First-principles data

DFT-r2SCAN predicts that NiP (#194) has a calculated band gap of 0.00 eV.
r2SCAN+rVV10 predicts that TlAgBi2Se4 (#166) has a formation energy of -0.42 eV/atom.